DFT results

r2SCAN+SOC predicts that Hf substituting for Ti (6-fold site) in Ti5CuSb2 (I4/mcm) (10% Hf) has a density of states within about 0.4 eV of the Fermi level of 1.058 states/eV per atom.

HSE12 gives a neutral titanium vacancy defect in tetragonal Ti2FeIr2CuAl2 (P-4m2) (supercell of 32 atoms) a density of states within about 0.4 eV of the Fermi level of 0.216 states/eV per atom.

r2SCAN+SOC predicts that a neutral Zn vacancy (site 2 of 2) in NbPt12Zn3 (P4/mmm) (32-atom cell) has a density of states within about 0.4 eV of the Fermi level of 0.695 states/eV per atom.

vdW-DF2 gives an iodine-on-selenium substitution in orthorhombic Ba2AuSe (Cmcm) (1 of 8 replaced) a density of states within about 0.4 eV of the Fermi level of 0.637 states/eV per atom.

DFT-HSE06 gives hexagonal Ni6TiSi4 (P-6m2) a density of states within about 0.4 eV of the Fermi level of 0.355 states/eV per atom.

DFT-PBEsol predicts that Bi substituting for As (next to 6 Nb) in TaNbCAs (P-6m2) (1 in 8) has a density of states within about 0.4 eV of the Fermi level of 0.356 states/eV per atom.

TM predicts that a neutral lanthanum vacancy defect (next to 6 S) in trigonal La3SeS2 (P-3m1) (supercell of 24 atoms) has a density of states within about 0.4 eV of the Fermi level of 0.509 states/eV per atom.

DFT-HSE06 gives Zn substituting for Al in MgY2Al (P4/mmm) (1 in 8) a density of states within about 0.4 eV of the Fermi level of 0.581 states/eV per atom.

DFT-r2SCAN gives a neutral In vacancy (site 4 of 8) in In8N5As3 (P3m1) (48-atom cell) a density of states within about 0.4 eV of the Fermi level of 0.127 states/eV per atom.

DFT-PBEsol predicts that a selenium-on-boron substitution in cubic YB6 (yttrium hexaboride) (Pm-3m) (1 of 24 replaced) has a density of states within about 0.4 eV of the Fermi level of 0.147 states/eV per atom.

DFT-HSE06 predicts that a sulfur-on-nitrogen substitution (next to 6 Nb) in hexagonal HfTa2Nb3N6 (P-6m2) (1 of 24 replaced) has a density of states within about 0.4 eV of the Fermi level of 0.161 states/eV per atom.

HSEsol gives monoclinic Ti2CoNiPt4Al4 (Cm) (remark: doubtful: the average over energy may be far from the value at the Fermi level itself, and can even change the other way) a density of states within about 0.4 eV of the Fermi level of 0.506 states/eV per atom.

DFT-r2SCAN gives neutral arsenic on the palladium site in trigonal ZrPdAs (P31m) (supercell of 27 atoms) a density of states within about 0.4 eV of the Fermi level of 0.472 states/eV per atom.

DFT-HSE06 predicts that orthorhombic Mn3Co4Ni5 (Amm2) has a density of states within about 0.4 eV of the Fermi level of 0.279 states/eV per atom, a spin polarisation near the Fermi level of -25.13 % and a largest spin moment on one atom of 3.773 μB.

MS-PBEl predicts that hexagonal Ru7B3 (P6_3mc) has a density of states within about 0.4 eV of the Fermi level of 0.814 states/eV per atom.

OFR2 gives a tellurium-on-cadmium substitution in rock-salt cadmium oxide (Te doping level: 25%) a density of states within about 0.4 eV of the Fermi level of 0.317 states/eV per atom.